Simulation summary

When a (10-10)-oriented surface of intermetallic CoAg (space group R-3m, #166) (6.2 Å film) is calculated with GGA-PBEsol, the average DOS within approximately ±0.2 eV of the Fermi level is 1.143 states/eV per atom, the spin polarisation of the electronic states near the Fermi level is -73.95 % and the largest atomic spin magnetic moment is 1.814 μB. As measured, HfO2 (phase not stated) has an electron affinity of 2.5 eV. When the (001) surface of monoclinic HfO2 (space group P21/c) (10.6 Å film) is calculated with HSE06@PBE, the EA is 2.4 eV.